Simulation summary

We ran LAK on r²SCAN geometries on an O atom (bonded to 2 In and 2 Ga at 1.87 to 2.35 Å) in amorphous ternary oxide containing indium and gallium in a mole ratio of 3 to 1 (defect-free, quenched sample 6) (remark: such values missed their lab check; a learned potential made the glass) and found that its nuclear quadrupole coupling constant C_Q of ¹⁷O is 3.16 MHz.

We ran DFT (r2SCAN) on an O atom (neighbours Ga at 1.88 Å (which has 5 O), Ga at 1.88 Å (5 O), Ga at 1.93 Å (5 O); 3.79 Å from the defect) at interstitial H (charge -1; as H on metal; nearest metals Ga at 1.6 Å, Ga at 2.1 Å, Ga at 2.5 Å, Ga at 3.0 Å and Ga at 3.7 Å) in amorphous Ga-Zn oxide (Ga:Zn = 5:1) (remark: such values missed their lab check; a learned potential made the glass; usually not the lowest form at this charge; includes a lasting rearrangement of the glass) and found that its nuclear quadrupole coupling constant C_Q of ¹⁷O is 4.42 MHz and its electric field gradient asymmetry parameter is 0.36.

We ran LAK on r²SCAN geometries on an O atom (bonded to 3 In; to 3 In and 1 Zn without the defect; 2.85 Å from the defect) at an O vacancy (charge +2; the missing O was bonded to 2 In, 1 Ga and 1 Zn; nearest metals In at 2.3 Å, In at 2.6 Å, Zn at 2.7 Å, Ga at 2.7 Å and In at 3.4 Å) in a-InGaZnO (In:Ga:Zn = 2:3:1) (remark: such values missed their lab check; a learned potential made the glass) and found that its nuclear quadrupole coupling constant C_Q of ¹⁷O is 4.10 MHz.

When an O atom (bonded to 2 In and 2 Zn; 3.99 Å from the defect) at an O vacancy holding one H (charge -1; as H on metal; the missing O was bonded to 2 Ga and 2 Zn; nearest metals Ga at 1.6 Å, Zn at 1.7 Å, Zn at 2.0 Å, Ga at 2.5 Å and Zn at 3.4 Å) in amorphous InGaZnO4 generated with a cooling rate of 3 K/ps is calculated with LAK on r²SCAN geometries (remark: such values missed their lab check; a learned potential made the glass; it may ionize in a larger cell; metals trap two of the electrons, and in HSE06 such forms are almost never as stable as charge +1), the nuclear quadrupole coupling constant C_Q of ¹⁷O is -1.61 MHz.

When an O atom (neighbours In at 2.08 Å (which has 5 O), In at 2.09 Å (5 O), Zn at 2.13 Å (3 O), In at 2.45 Å (6 O); 3.12 Å from the defect) at an O vacancy holding two H (charge 0; as two H on metals; the missing O was bonded to 2 In and 2 Zn; nearest metals In at 2.1 Å, Zn at 2.3 Å, In at 2.4 Å, Zn at 2.6 Å and Zn at 3.7 Å) in amorphous In-Ga-Zn oxide (In:Ga:Zn = 5:1:3) is calculated with LAK on r²SCAN geometries (remark: such values missed their lab check; a learned potential made the glass), the nuclear quadrupole coupling constant C_Q of ¹⁷O is 3.07 MHz and the electric field gradient asymmetry parameter is 0.27.

When an O atom (bonded to 1 In and 2 Ga; 3.92 Å from the defect) at an O vacancy (charge +2; the missing O was bonded to 1 In and 2 Ga; nearest metals Ga at 1.7 Å, Ga at 1.8 Å, In at 2.1 Å, Ga at 2.9 Å and Ga at 3.2 Å) in amorphous ternary oxide containing indium and gallium in a mole ratio of 1 to 1 is calculated with LAK on r²SCAN geometries (remark: such values missed their lab check; a learned potential made the glass; includes a lasting rearrangement of the glass), the nuclear quadrupole coupling constant C_Q of ¹⁷O is 5.02 MHz.

We ran HSE06 on r²SCAN geometries on an O atom (bonded to 1 Ga and 2 Zn; 3.67 Å from the defect) at an O vacancy (charge +2; the missing O was bonded to 4 Zn; nearest metals Zn at 1.8 Å, Zn at 2.1 Å, Zn at 2.4 Å, Zn at 2.5 Å and Ga at 3.0 Å) in amorphous Ga-Zn oxide (Ga:Zn = 1:1) (remark: such values missed their lab check; a learned potential made the glass) and found that its nuclear quadrupole coupling constant C_Q of ¹⁷O is 3.78 MHz.

We ran HSE06 on r²SCAN geometries on an O atom (bonded to 4 Zn; 2.94 Å from the defect) at interstitial H (charge -1; as a hydroxyl; nearest metals Zn at 2.3 Å, Zn at 2.3 Å, Ga at 2.4 Å, Zn at 2.4 Å and Zn at 2.6 Å) in amorphous ternary oxide containing gallium and zinc in a mole ratio of 1 to 5 (remark: such values missed their lab check; a learned potential made the glass; it may ionize in a larger cell; metals trap two of the electrons, and in HSE06 such forms are almost never as stable as charge +1) and found that its nuclear quadrupole coupling constant C_Q of ¹⁷O is 2.84 MHz.

When an O atom (bonded to 3 Ga and 1 Zn at 1.85 to 2.17 Å) in a-InGaZnO (In:Ga:Zn = 1:4:1) (defect-free, quenched sample 7) is calculated with LAK on r²SCAN geometries (remark: such values missed their lab check; a learned potential made the glass), the nuclear quadrupole coupling constant C_Q of ¹⁷O is -2.21 MHz.

We ran LAK on r²SCAN geometries on an O atom (bonded to 2 In and 1 Zn; to 3 In and 1 Zn without the defect; 3.29 Å from the defect) at an O vacancy (charge 0; the missing O was bonded to 4 In; nearest metals In at 2.0 Å, In at 2.1 Å, In at 2.2 Å, In at 2.6 Å and Ga at 3.5 Å) in a-InGaZnO (In:Ga:Zn = 3:1:2) (remark: such values missed their lab check; a learned potential made the glass; includes a lasting rearrangement of the glass; the sign means little, as η is near 1) and found that its nuclear quadrupole coupling constant C_Q of ¹⁷O is 1.18 MHz.

When an O atom (bonded to 3 In at 2.08 to 2.11 Å) in amorphous In-Ga-Zn oxide (In:Ga:Zn = 1:1:4) (defect-free, quenched sample 5) is calculated with LAK on r²SCAN geometries (remark: such values missed their lab check; a learned potential made the glass), the nuclear quadrupole coupling constant C_Q of ¹⁷O is 3.61 MHz.

When an O atom (bonded to 3 Ga; 3.25 Å from the defect) at interstitial H (charge +1; as a hydroxyl; nearest metals Ga at 2.4 Å, Ga at 2.5 Å, Ga at 2.8 Å, Ga at 3.0 Å and Ga at 3.1 Å) in am-Ga2O3 is calculated with HSE06 on r²SCAN geometries (remark: such values missed their lab check; a learned potential made the glass; includes a lasting rearrangement of the glass), the nuclear quadrupole coupling constant C_Q of ¹⁷O is 5.81 MHz.

When an O atom (bonded to 2 Ga and 1 Zn; 2.91 Å from the defect) at interstitial H (charge +1; as a hydroxyl; nearest metals Ga at 2.2 Å, Ga at 2.4 Å, Ga at 2.6 Å, Ga at 3.1 Å and Zn at 3.3 Å) in amorphous Ga-Zn oxide (Ga:Zn = 2:1) is calculated with HSE06 on r²SCAN geometries (remark: such values missed their lab check; a learned potential made the glass), the nuclear quadrupole coupling constant C_Q of ¹⁷O is 6.00 MHz.

When an O atom (bonded to 3 In and 1 Ga; 3.38 Å from the defect) at an O vacancy holding one H (charge -1; as H on metal; the missing O was bonded to 1 In, 1 Ga and 2 Zn; nearest metals Zn at 1.6 Å, Ga at 1.7 Å, Zn at 2.0 Å, In at 2.6 Å and Zn at 3.2 Å) in a-InGaZnO (In:Ga:Zn = 4:2:3) is calculated with DFT (r2SCAN) (remark: such values missed their lab check; a learned potential made the glass; it may ionize in a larger cell; metals trap two of the electrons, and in HSE06 such forms are almost never as stable as charge +1), the nuclear quadrupole coupling constant C_Q of ¹⁷O is 1.84 MHz and the electric field gradient asymmetry parameter is 0.89.

When an O atom (bonded to 2 Ga at 1.79 to 1.82 Å) in amorphous ternary oxide containing indium and gallium in a mole ratio of 1 to 5 (defect-free, quenched sample 4) is calculated with LAK on r²SCAN geometries (remark: such values missed their lab check; a learned potential made the glass), the nuclear quadrupole coupling constant C_Q of ¹⁷O is -6.41 MHz.

We ran HSE06 on r²SCAN geometries on an O atom (bonded to 4 In; 3.42 Å from the defect) at an O vacancy (charge +2; the missing O was bonded to 3 In; nearest metals In at 2.0 Å, In at 2.1 Å, In at 2.2 Å, In at 3.4 Å and In at 3.6 Å) in am-In2O3 (remark: such values missed their lab check; a learned potential made the glass) and found that its nuclear quadrupole coupling constant C_Q of ¹⁷O is -1.09 MHz.

When an O atom (bonded to 2 In and 2 Zn; 2.80 Å from the defect) at an O vacancy with one H 2.7 Å away (charge -1; as H on metal; the missing O was bonded to 1 In and 3 Zn; the metals nearest to the vacant site are Zn at 1.6 Å, Zn at 1.8 Å, In at 2.0 Å, Zn at 2.2 Å and Zn at 3.1 Å) in a-InGaZnO (In:Ga:Zn = 5:1:6) is calculated with LAK on r²SCAN geometries (remark: such values missed their lab check; a learned potential made the glass; it may ionize in a larger cell; metals trap two of the electrons, and in HSE06 such forms are almost never as stable as charge +1), the nuclear quadrupole coupling constant C_Q of ¹⁷O is -2.98 MHz.

We ran DFT (r2SCAN) on an O atom (bonded to 3 In and 1 Ga; 2.65 Å from the defect) at an O vacancy holding two H (charge +2; as one H on metal and a hydroxyl; the missing O was bonded to 1 In, 2 Ga and 1 Zn; nearest metals Ga at 1.7 Å, Zn at 2.0 Å, In at 2.2 Å, Ga at 2.9 Å and In at 3.8 Å) in amorphous In-Ga-Zn oxide (In:Ga:Zn = 2:1:1) (remark: such values missed their lab check; a learned potential made the glass) and found that its nuclear quadrupole coupling constant C_Q of ¹⁷O is 1.76 MHz and its electric field gradient asymmetry parameter is 0.89.

We ran DFT (r2SCAN) on an O atom (bonded to 2 In and 2 Zn; 2.75 Å from the defect) at interstitial H (charge -1; as H on metal; nearest metals Zn at 1.6 Å, In at 1.9 Å, In at 3.0 Å, In at 3.4 Å and In at 3.5 Å) in a-InGaZnO (In:Ga:Zn = 3:1:1) (remark: such values missed their lab check; a learned potential made the glass; usually not the lowest form at this charge) and found that its nuclear quadrupole coupling constant C_Q of ¹⁷O is 2.05 MHz and its electric field gradient asymmetry parameter is 0.56.

When an O atom (bonded to 2 Ga and 2 Zn; 2.56 Å from the defect) at interstitial H (charge -1; as a hydroxyl; nearest metals Ga at 2.2 Å, Zn at 2.4 Å, Zn at 2.5 Å, Ga at 2.5 Å and Zn at 2.6 Å) in amorphous In-Ga-Zn oxide (In:Ga:Zn = 1:2:1) is calculated with DFT (r2SCAN) (remark: such values missed their lab check; a learned potential made the glass; metals trap two of the electrons, and in HSE06 such forms are almost never as stable as charge +1; includes a lasting rearrangement of the glass), the nuclear quadrupole coupling constant C_Q of ¹⁷O is 1.90 MHz and the electric field gradient asymmetry parameter is 0.59.

When an O atom (bonded to 2 In and 1 Ga; 2.45 Å from the defect) at an O vacancy holding one H (charge +1; as H on metal; the missing O was bonded to 2 In and 2 Ga; nearest metals Ga at 2.0 Å, In at 2.0 Å, In at 2.2 Å, Ga at 2.5 Å and Ga at 3.7 Å) in amorphous ternary oxide containing indium and gallium in a mole ratio of 2 to 1 is calculated with DFT (r2SCAN) (remark: such values missed their lab check; a learned potential made the glass), the nuclear quadrupole coupling constant C_Q of ¹⁷O is 4.57 MHz and the electric field gradient asymmetry parameter is 0.74.

We ran LAK on r²SCAN geometries on an O atom (bonded to 3 In and 1 Zn; 3.55 Å from the defect) at interstitial H (charge +1; as a hydroxyl; nearest metals Zn at 2.3 Å, In at 2.7 Å, Zn at 2.8 Å, In at 2.9 Å and Zn at 3.0 Å) in amorphous ternary oxide containing indium and zinc in a mole ratio of 1 to 2 (remark: such values missed their lab check; a learned potential made the glass; includes a lasting rearrangement of the glass) and found that its nuclear quadrupole coupling constant C_Q of ¹⁷O is 2.57 MHz.

We ran DFT (r2SCAN) on an O atom (bonded to 1 In and 3 Zn; 3.42 Å from the defect) at an O vacancy (charge +2; the missing O was bonded to 4 Zn; nearest metals Zn at 1.9 Å, Zn at 2.0 Å, Zn at 2.1 Å, Zn at 2.9 Å and Zn at 3.3 Å) in amorphous ternary oxide containing indium and zinc in a mole ratio of 1 to 5 (remark: such values missed their lab check; a learned potential made the glass) and found that its nuclear quadrupole coupling constant C_Q of ¹⁷O is 2.57 MHz and its electric field gradient asymmetry parameter is 0.57.

We ran LAK on r²SCAN geometries on an O atom (bonded to 2 Ga and 1 Zn; 2.73 Å from the defect) at interstitial H (charge -1; as a hydroxyl; nearest metals Zn at 2.5 Å, Zn at 2.5 Å, In at 2.7 Å, Ga at 2.7 Å and Zn at 3.2 Å) in a-InGaZnO (In:Ga:Zn = 2:1:3) (remark: such values missed their lab check; a learned potential made the glass; it may ionize in a larger cell; metals trap two of the electrons, and in HSE06 such forms are almost never as stable as charge +1) and found that its nuclear quadrupole coupling constant C_Q of ¹⁷O is 5.34 MHz.

We ran LAK on r²SCAN geometries on an O atom (bonded to 2 In and 2 Zn at 1.97 to 2.24 Å) in amorphous ternary oxide containing indium and zinc in a mole ratio of 1 to 1 (defect-free, quenched sample 6) (remark: such values missed their lab check; a learned potential made the glass) and found that its nuclear quadrupole coupling constant C_Q of ¹⁷O is 3.03 MHz.

When an O atom (bonded to 3 In and 1 Zn; 3.91 Å from the defect) at interstitial H (charge +1; as a hydroxyl; nearest metals Zn at 2.4 Å, Zn at 2.5 Å, In at 2.6 Å, Zn at 2.6 Å and Zn at 3.0 Å) in amorphous ternary oxide containing indium and zinc in a mole ratio of 2 to 1 is calculated with DFT (r2SCAN) (remark: such values missed their lab check; a learned potential made the glass), the nuclear quadrupole coupling constant C_Q of ¹⁷O is -2.51 MHz and the electric field gradient asymmetry parameter is 0.16.

We ran DFT (r2SCAN) on an O atom (bonded to 1 Ga and 2 Zn; 3.51 Å from the defect) at an O vacancy with one H 4.0 Å away (charge -1; as H on metal; the missing O was bonded to 1 Ga and 2 Zn; the metals nearest to the vacant site are Zn at 1.4 Å, Zn at 1.7 Å, Ga at 2.1 Å, Ga at 3.1 Å and Zn at 3.2 Å) in amorphous Ga-Zn oxide (Ga:Zn = 1:2) (remark: such values missed their lab check; a learned potential made the glass; metals trap two of the electrons, and in HSE06 such forms are almost never as stable as charge +1) and found that its nuclear quadrupole coupling constant C_Q of ¹⁷O is 4.83 MHz and its electric field gradient asymmetry parameter is 0.35.

When an O atom (bonded to 1 In, 1 Ga and 1 Zn; 3.28 Å from the defect) at an O vacancy holding one H (charge -1; as H on metal; the missing O was bonded to 1 In, 1 Ga and 2 Zn; nearest metals Zn at 1.9 Å, Zn at 2.0 Å, Ga at 2.0 Å, In at 2.2 Å and Zn at 2.8 Å) in a-InGaZnO (In:Ga:Zn = 1:3:6) is calculated with DFT (r2SCAN) (remark: such values missed their lab check; a learned potential made the glass; it may ionize in a larger cell; metals trap two of the electrons, and in HSE06 such forms are almost never as stable as charge +1), the nuclear quadrupole coupling constant C_Q of ¹⁷O is 4.83 MHz and the electric field gradient asymmetry parameter is 0.33.

We ran r²SCAN with semicore states on an O atom (bonded to 2 Ga and 1 Zn at 1.85 to 1.98 Å) in a-InGaZnO (In:Ga:Zn = 4:1:1) (defect-free, quenched sample 5) (remark: such values missed their lab check; a learned potential made the glass) and found that its nuclear quadrupole coupling constant C_Q of ¹⁷O is 5.78 MHz.

We ran DFT (r2SCAN) on an O atom (bonded to 2 In and 2 Ga; to 1 In and 2 Ga without the defect; 3.80 Å from the defect) at interstitial H (charge -1; as a hydroxyl; nearest metals Ga at 2.5 Å, Ga at 2.6 Å, In at 2.6 Å, Ga at 2.8 Å and In at 2.8 Å) in amorphous In-Ga oxide (In:Ga = 1:2) (remark: such values missed their lab check; a learned potential made the glass; metals trap two of the electrons, and in HSE06 such forms are almost never as stable as charge +1; includes a lasting rearrangement of the glass) and found that its nuclear quadrupole coupling constant C_Q of ¹⁷O is -2.69 MHz and its electric field gradient asymmetry parameter is 0.65.

When an O atom (bonded to 2 In and 2 Zn; 3.76 Å from the defect) at interstitial H (charge +1; as a hydroxyl; nearest metals Zn at 2.4 Å, Zn at 2.5 Å, In at 2.6 Å, In at 2.7 Å and In at 2.7 Å) in amorphous ternary oxide containing indium and zinc in a mole ratio of 1 to 3 is calculated with DFT (r2SCAN) (remark: such values missed their lab check; a learned potential made the glass), the nuclear quadrupole coupling constant C_Q of ¹⁷O is 2.50 MHz and the electric field gradient asymmetry parameter is 0.83.

We ran DFT (r2SCAN) on an O atom (bonded to 4 In; 3.64 Å from the defect) at interstitial H (charge -1; as a hydroxyl; nearest metals In at 2.6 Å, In at 3.0 Å, In at 3.0 Å, In at 3.3 Å and In at 3.3 Å) in amorphous ternary oxide containing indium and zinc in a mole ratio of 5 to 1 (remark: such values missed their lab check; a learned potential made the glass; the structure isn't a minimum in HSE06; it may ionize in a larger cell; metals trap two of the electrons, and in HSE06 such forms are almost never as stable as charge +1; includes a lasting rearrangement of the glass) and found that its nuclear quadrupole coupling constant C_Q of ¹⁷O is 1.15 MHz and its electric field gradient asymmetry parameter is 0.36.